the (10-11) hexagonal V4CAs3 surface (#194) was studied in GGA-PBEsol, where its surface energy per unit area equals 2.12 J/m2.
Within PBEsol, for the best-conducting or the mean polarisation, Mg2HfZr3N6 (C2/m) (wavelength: 555, thickness: 200) is found to have a lowest plasmon energy for the electric field along the most conductive direction or averaged over directions of 1.77 eV.